Simulation summary

PBE+D3(BJ) gives a free-standing 2D crystal of monoclinic BiSbTe3 (space group C2/m) (2 layers) a cleavage energy of 0.46 J/m^2.
r²SCAN+rVV10 predicts that a free-standing 2D crystal of orthorhombic ordered W0.5Mo0.5Se2 (space group Pmma) (1 layer) has a cleavage energy of 0.36 J/m^2.
PBE+D3(BJ) gives a free-standing 2D crystal of 1T-TaS2 (space group P-3m1) (1 layer) a cleavage energy of 0.59 J/m^2.
PBE+D3(BJ) gives a free-standing 2D crystal of 1T-TiTe2 (1 layer) a cleavage energy of 0.63 J/m^2.
MACE-MPA-0+D3(BJ) (machine-learned potential) predicts that a free-standing 2D crystal of monoclinic BiSb3Te6 (space group Pm) (2 layers) has a cleavage energy of 0.50 J/m^2.
PBE+D3(BJ) predicts that a free-standing 2D crystal of hexagonal MoSeTe (space group P6_3mc) (3 layers) has a cleavage energy of 0.68 J/m^2.
LDA predicts that a free-standing 2D crystal of CdI2-type PtSe2 (4 layers) has a cleavage energy of 0.43 J/m^2.
PBE+D3(BJ) gives a sheet of TaTe2 (space group P63/mmc) (5 layers) a cleavage energy of 0.71 J/m^2.
PBE+D3(BJ) predicts that a sheet of Bi2InSbTe6 (space group Pm) (2 layers) has a cleavage energy of 0.46 J/m^2.
LDA gives a sheet of graphite (C) (space group P63/mmc) (4 layers) a cleavage energy of 0.14 J/m^2.
SevenNet-0+D3(BJ) (machine-learned potential) predicts that a free-standing 2D crystal of monoclinic ordered GaTe0.25Se0.75 (space group P2/m) (1 layer) has a cleavage energy of 0.31 J/m^2.
PET-OMAD-S+D3(BJ) (machine-learned potential) gives a free-standing 2D crystal of rhombohedral BiI3 (2 layers) a cleavage energy of 0.37 J/m^2.
rev-vdW-DF2 gives a free-standing 2D crystal of rhombohedral NiTiCl6 (space group R3) (2 layers) a cleavage energy of 0.23 J/m^2.
PBE+D3(BJ) predicts that a free-standing 2D crystal of monoclinic Sb4As3Br3 (space group C2/m) (2 layers) has a cleavage energy of 0.38 J/m^2.
PET-OMat-S+D3(BJ) (machine-learned potential) gives a free-standing 2D crystal of monoclinic ordered WSe1.5S0.5 (space group Cm) (2 layers) a cleavage energy of 0.56 J/m^2.
r²SCAN+D3(BJ) predicts that a free-standing 2D crystal of orthorhombic AlOCl (space group Pmmn) (1 layer) has a cleavage energy of 0.24 J/m^2.
rVV10 gives a free-standing 2D crystal of monoclinic ZrTiP2Cl2 (space group Pm) (3 layers) a cleavage energy of 0.38 J/m^2.
rev-vdW-DF2 predicts that a sheet of α-SnSe (space group Pnma) (2 layers) has a cleavage energy of 0.49 J/m^2.
PBE+D3 predicts that a sheet of BiSbSeTe2 (space group R3m) (1 layer) has a cleavage energy of 0.47 J/m^2.
rev-vdW-DF2 predicts that a free-standing 2D crystal of monoclinic WMoS2Se2 (space group Pm) (1 layer) has a cleavage energy of 0.38 J/m^2.
r²SCAN+D3(BJ) predicts that a free-standing 2D crystal of trigonal ZrSn3Se8 (space group P-3m1) (1 layer) has a cleavage energy of 0.31 J/m^2.
PET-OMat-S+D3(BJ) (machine-learned potential) predicts that a sheet of SnGeS4 (space group P2/m) (2 layers) has a cleavage energy of 0.32 J/m^2.
PBE+D3(BJ) predicts that a sheet of Hf3TiSe8 (space group C2/m) (2 layers) has a cleavage energy of 0.47 J/m^2.
rev-vdW-DF2 predicts that a sheet of 3R-MoS2 (space group R3m) (2 layers) has a cleavage energy of 0.43 J/m^2.
rVV10 gives a free-standing 2D crystal of monoclinic Fe2P2S3Se3 (space group Cm) (1 layer) a cleavage energy of 0.35 J/m^2.
PBE+D3(BJ) predicts that a free-standing 2D crystal of monoclinic Ga6TeSe5 (space group Cm) (1 layer) (remark: doubtful) has a cleavage energy of 0.31 J/m^2.
PET-MAD-S 1.6+D3(BJ) (machine-learned potential) predicts that a free-standing 2D crystal of rhombohedral Sb2SSeTe (space group R3m) (2 layers) has a cleavage energy of 0.42 J/m^2.
PBE+D3(BJ) gives a free-standing 2D crystal of monoclinic Zr2Sn2S5Se3 (space group Pm) (2 layers) a cleavage energy of 0.40 J/m^2.
LDA gives a sheet of GeS2 (space group P42/nmc) (1 layer) a cleavage energy of 0.27 J/m^2.
LDA predicts that a free-standing 2D crystal of α-AgF2 (space group Pbca) (2 layers) has a cleavage energy of 0.68 J/m^2.
rev-vdW-DF2 gives a free-standing 2D crystal of CdCl2-type NiCl2 (space group R-3m) (1 layer) a cleavage energy of 0.24 J/m^2.
PBE+D3(BJ) predicts that a free-standing 2D crystal of monoclinic As2Se3 (space group P2_1/c) (2 layers) has a cleavage energy of 0.47 J/m^2.